{"compound": "gas-phase dissociation InMe3(CO)⁻ → InMe2(CO)⁻ + CH3", "method": "ωB97M-V//ωB97X-D3(BJ)", "remark": "not checked against measurements", "dissociation energy at 0 K [eV]": 1.99}
{"compound": "4H-silicon carbide", "system": "Ca substituting for Si (CaSi), on the quasi-cubic site of Si, net spin 1 μB at charge -1 and 0 μB at charge -2", "method": "HISS", "remark": "such barriers missed their lab check, and real ones can be far lower", "classical capture barrier from the configuration-coordinate curves (electron capture at charge -1) [eV]": 0.85, "Marcus capture barrier (electron capture at charge -1) [eV]": 0.81, "Marcus capture barrier (hole capture at charge -2) [eV]": 0.88}